Computed values

pristine ruthenium (0001) substrate, Mo atom (in Cl4Mo; bonded to 4 Cl, and to Ru of the surface) of the adsorbed product of the step MoCl5 → MoCl4* + Cl*, coverage 0.99 per nm² | RPBE ΔSCF on r²SCAN+rVV10 geometries (remark: not checked against measurements; the product may have lower forms; about the mean of a spin-split line; less sure for a transition metal in a compound) | core-level Mo 3d5/2 binding-energy shift (relative to Mo bonded to 6 C in gaseous hexacarbonylmolybdenum, after adding the adsorbate-free surface's work function): -1.73 eV